{"compound": "SrTeSe₂", "space_group": "No. 6", "method": "r2SCAN + spin-orbit coupling", "remark": "The undoped crystal's own electrons and holes change the coefficient by 10 μV/K or more up to 10¹⁸ per cm³ at 600 K and up to 10¹⁹ at 900 K, and the second set's often at heavier doping and lower temperature too. Those values, of which some even have their sign reversed, hang on the gap, and on giving electrons and holes the same relaxation time. r2SCAN usually makes a gap too narrow. HSE06 gives these bands a gap of 0.78 eV", "undoped electrical conductivity over relaxation time at 300 K [×10¹⁸ per Ω m s]": 0.00011, "undoped electrical conductivity over relaxation time at 600 K [×10¹⁸ per Ω m s]": 0.034, "undoped electrical conductivity over relaxation time at 900 K [×10¹⁸ per Ω m s]": 0.32}